Simulation summary

## FeHfNS2 (space group P-1, no. 2)
r²SCAN+rVV10 results
largest atomic moment: 3.65 μB
magnetisation: 0.00 T
lead of parallel spins over the best other order: -228 meV per magnetic atom

## CaMoSrTe4 (space group P-1, no. 2)
r2SCAN meta-GGA results
formation energy: -1.19 eV per atom

## Ba2Fe3O7 (space group P-42_1m, no. 113)
HSE06 hybrid DFT results
calculated band gap: 1.04 eV

## MnP-type GePd
r2SCAN meta-GGA results
formation energy: -0.42 eV per atom

## P4Ru3 (space group P2_1/m, no. 11)
r²SCAN+rVV10 results
volume: 14.3 Å³ per atom

## TiAu8 (space group I4/mmm)
r2SCAN meta-GGA results
formation energy: -0.11 eV per atom

## CoMoPt2 (space group Cmcm, no. 63)
r2SCAN meta-GGA results
magnetic moment: 0.00 μB per atom

## Al4MnTi2Zn (space group P4/mmm, no. 123)
GGA-PBEsol results
density: 4.64 g/cm³
energy above competing phases: 34 meV/atom
states at Fermi level: 0.55 per eV per atom

## NiTiTe4 (space group P2/m)
r²SCAN+rVV10 results
largest atomic moment: 0.74 μB
magnetisation: 0.00 T
size of the spin polarisation at Fermi level: 0.00 %
lead of parallel spins over the best other order: -26 meV per magnetic atom

## AlCMn2 (space group P6_3/mmc, no. 194)
GGA-PBEsol results
density: 5.83 g/cm³
energy above competing phases: -5 meV/atom
states at Fermi level: 0.68 per eV per atom

## VN (space group I4/mmm), (110) surface
r2SCAN meta-GGA results
work function: 3.55 eV
experimental value: VN (Fm-3m): work function 3.56 eV

## BiCo2GaO5 (space group Pca2_1, no. 29)
r²SCAN+U+rVV10 results
volume: 12.9 Å³ per atom